With r2SCAN+D3, we obtain for LuPtI (R-3m) a volume of 28 Å³ per atom.
Calculations on HfMnP (P-62m) with r²SCAN yield a volume of 14 Å³ per atom.